According to OFR2, a lanthanum-for-strontium substitution (La_Sr) (14-fold site) in hexagonal Ba2Sr3InGa5 (P-6m2) (substitution level 1/12) has a density of states N(E) averaged over approximately EF ± 0.4 eV of 0.575 states/eV per atom. At the GAM level, monoclinic Hf2Ta3Nb3C8 (C2/m) shows a density of states N(E) averaged over approximately EF ± 0.4 eV of 0.327 states/eV per atom. At the GGA-PBEsol level, Si substituting for Sb (site 3 of 3) in Ga4AlSb5 (F222) (1 in 15) shows a density of states N(E) averaged over approximately EF ± 0.4 eV of 0.391 states/eV per atom. At the HSE03 level, a substitutional lanthanum impurity (La_Ti) (14-fold site) in hexagonal titanium (Ti) (P6/mmm) (2.78% La substitution) shows a density of states N(E) averaged over approximately EF ± 0.4 eV of 0.816 states/eV per atom.